Calculated properties

non-crystalline As2Se3, reaction Se-Se + HCl → Se-Cl + H-Se of one molecule with one Se-Se bond, at one 2.35 Å bond picked for a low transition state and for a low product, with the attacked Se bonded to 1 Se and 1 As, and the leaving Se to 1 Se and 1 As at an angle of 92° to the bond, at the transition state
functional: r²SCAN+rVV10
remark: a learned potential made the glass; the highest of 2 saddles
ν_imag (rest of the glass frozen): 30 1/cm
distance between the attacked and leaving Se atoms: 2.55 Å
d(Se–Cl) between the attacked atom and the Cl from the molecule: 3.59 Å
interatomic distance between the reacting molecule's Cl and the migrating H: 1.71 Å
distance between the leaving Se and the transferred H: 1.62 Å

non-crystalline HfSiO4, reaction Si-O + CH3OH → Si-OCH3 + H-O of one molecule with one Si-O bond, at one 1.62 Å bond picked for a low transition state, with the attacked Si bonded to 4 O, and the leaving O to 1 Si and 2 Hf at angles of 93° and 171° to the bond, at the transition state
functional: r²SCAN+rVV10
remark: a learned potential made the glass; other bonds change too; the highest of 2 saddles; the attacked bond doesn't fully break; a higher saddle may lie on the way
ν_imag (rest of the glass frozen): 187 1/cm
Si–O distance for the scissile bond (attacked to departing atom): 1.68 Å
d(Si–O) between the attacked atom and the O from the molecule: 2.77 Å
interatomic distance between the reacting molecule's O and the migrating H: 1.48 Å
distance between the leaving O and the transferred H: 1.08 Å

a-SiOCN containing 11 at.% H (Si40O40N18C10H14 cell), reaction Si-C + CH3OH → Si-OCH3 + H-C of one molecule with one Si-C bond, at one 1.98 Å bond picked for a low transition state and for a low product, with the attacked Si bonded to 2 O, 1 N and 1 C, and the leaving C to 2 H and 2 Si at angles of 97°, 109° and 140° to the bond, at the transition state
functional: r²SCAN+rVV10
remark: the glass is a bond-switching model
ν_imag (rest of the glass frozen): 141 1/cm
Si–C distance for the scissile bond (attacked to departing atom): 2.40 Å
d(Si–O) between the attacked atom and the O from the molecule: 1.84 Å
interatomic distance between the reacting molecule's O and the migrating H: 1.00 Å
distance between the leaving C and the transferred H: 2.01 Å